{"compound": "ZnCd₅S₂Te₄", "space_group": "P1, No. 1", "system": "V_S⁰ center (next to 4 Cd), 24-atom cell, from the pure elements", "method": "HSE06", "formation energy [eV]": 2.88}
{"compound": "MoN", "space_group": "P6₃/mmc, No. 194", "system": "Pb_Mo center (site 2 of 2), 1 in 16", "method": "BEEF-vdW", "substitution energy [eV]": 6.18}
{"compound": "Sr2PtI", "space_group": "P21/m", "system": "(001) surface, 9.0 Å film", "method": "HSE06", "remark": "doubtful: it includes the strain energy of another functional's geometry", "surface energy γ [J m⁻²]": 0.14}
{"compound": "Ga₄NiCa(001) surface", "space_group": "Pmma, No. 51", "system": "6.8 Å film", "method": "r2SCAN", "mean nearest-neighbor separation [Å]": 2.576, "slab thickness between the outermost nuclei [Å]": 5.320, "shortest nearest-neighbor distance [Å]": 2.327}
{"compound": "Lu₂SrF₈", "space_group": "C2/m, No. 12", "method": "PBEsol", "50th-percentile optical transition energy [eV]": 12.20}
{"compound": "CeSr₂O₄(100) surface", "space_group": "Pbam, No. 55", "system": "15.2 Å film", "method": "PBEsol", "VBM depth below vacuum [eV]": 4.99}
{"compound": "Ni₂PtRh(100) surface", "space_group": "I4̄m2, No. 119", "system": "5.5 Å film", "method": "TASK", "magnetization M [μB per atom]": 0.86}
{"compound": "InLiI₄O₁₂", "space_group": "P1̄, No. 2", "system": "nanosheet, 2 layers", "method": "HSE06+D3", "mean nearest-neighbor separation [Å]": 1.829, "vertical height h between the lowest and highest atoms [Å]": 15.55, "mean spacing of neighbouring layers [Å]": 8.562}
{"compound": "PbCd2Te3", "space_group": "Cm", "system": "neutral O interstitial, 36-atom cell", "method": "HSE06", "greatest distance moved by any host atom [Å]": 0.537}
{"compound": "Sn₂Se₃", "space_group": "P3̄m1, No. 164", "system": "nanosheet, 1 layer", "method": "r²SCAN+D3(BJ)", "density of states within about 0.2 eV of the Fermi energy [states/eV per atom]": 0.310}
{"compound": "VCr8", "space_group": "I4/mmm", "system": "(100) surface, 8.5 Å film", "method": "HSE12s", "density of states within about 0.2 eV of the Fermi energy [states/eV per atom]": 0.588}
{"compound": "GaZnZr₄C₂", "space_group": "P6̄m2, No. 187", "method": "r2SCAN", "density of states within about 0.2 eV of the Fermi energy [states/eV per atom]": 0.558}
{"compound": "BeZnS2", "space_group": "I-42d", "method": "PET-OMat-S+D3(BJ) (machine-learned potential)", "elastic modulus C44 [GPa]": 63.24, "ν (Hill average)": 0.267, "longitudinal wave speed c_L in a polycrystal [km/s]": 6.592, "polycrystalline transverse sound velocity [km/s]": 3.718, "Debye temperature Θ_D from the average sound velocity [K]": 484.1}
{"compound": "PtCo₃Fe(010) surface", "space_group": "P2₁/m, No. 11", "system": "5.4 Å film", "method": "r2SCAN", "magnetization M [μB per atom]": 1.88}
{"compound": "Al₃Ga₂Ag", "space_group": "C2/m, No. 12", "method": "PET-OMAD-S (machine-learned potential)", "G_H [GPa]": 17.55, "Hill-averaged Young's modulus [GPa]": 48.83, "ν (Hill average)": 0.391, "longitudinal wave speed c_L in a polycrystal [km/s]": 4.221, "polycrystalline transverse sound velocity [km/s]": 1.786, "Debye temperature Θ_D from the average sound velocity [K]": 236.1}
{"compound": "Ga₂RhSr₆(101̄0) surface", "space_group": "P6̄2m, No. 189", "system": "22.9 Å film", "method": "PET-OMAD-S (machine-learned potential)", "surface energy γ [J m⁻²]": 0.41}
{"compound": "NiS₂(100) surface", "space_group": "Pnnm, No. 58", "system": "13.6 Å film", "method": "r2SCAN", "electron work function [eV]": 5.22}
{"compound": "Mn₂HfP₂(100) surface", "space_group": "I4/mmm, No. 139", "system": "3.8 Å film", "method": "r²SCAN+rVV10", "electron work function [eV]": 4.48}
{"compound": "Ti₅Ge₃", "space_group": "P6₃/mcm, No. 193", "system": "Ta_Ge center, 1 in 12", "method": "r2SCAN", "substitution energy [eV]": 3.25}
{"compound": "Ca₂Sr₅", "space_group": "C2/m, No. 12", "method": "PET-OMAD-S (machine-learned potential)", "E_form [eV/atom]": 0.01}
{"compound": "CoMoP", "space_group": "Pnma, No. 62", "system": "V_Mo⁰ center, 24-atom cell, from the pure elements", "method": "HSE06", "remark": "doubtful: it includes the strain energy of another functional's geometry", "formation energy [eV]": 1.28}
{"compound": "SnGe4Se4Te", "space_group": "R3m", "system": "(11-20) surface, 8.0 Å film", "method": "r2SCAN", "electron affinity χ [eV]": 4.05}
{"compound": "TaCoCuAl", "space_group": "F-43m", "method": "PBEsol+DMFT", "maximum dynamically screened moment of a d shell in the paramagnetic state [μ_B]": 0.148, "maximum equal-time d-shell moment [μ_B]": 1.426}
{"compound": "Mn₃C₂", "space_group": "R3̄c, No. 167", "method": "PET-OMat-S (machine-learned potential)", "elastic modulus C44 [GPa]": 109.7, "ν (Hill average)": 0.296, "longitudinal wave speed c_L in a polycrystal [km/s]": 6.829, "polycrystalline transverse sound velocity [km/s]": 3.674, "Debye temperature Θ_D from the average sound velocity [K]": 580.1}